* isolated Al adatom at the B-type step (triangular microfacet) on Os(0001): r2SCAN+rVV10 d(Os)_min at the bottom of the step 2.53 angstrom, Bader charge at the foot of the step 1.39 e, size of the Hirshfeld local spin moment at the step foot 0.00 Bohr magnetons